{"formula": "ordered CuAlSeTe0.5S0.5", "sg": "P1", "xc": "PBEsol+D3(BJ)", "remark": "doubtful: it includes the strain energy of another functional's geometry", "mixing energy relative to CuAlSeTe and CuAlSeS in the Cc structure [meV atom⁻¹]": 14.83}